Within r2SCAN, the neutral point defect V_Rh in CaRh₄P₃ (space group P4/mmm, tetragonal) (32-atom host supercell) is found to have an average outward relaxation of the first-neighbor shell around the defect of -0.026 Å and a largest displacement magnitude among host-lattice atoms of 0.060 Å.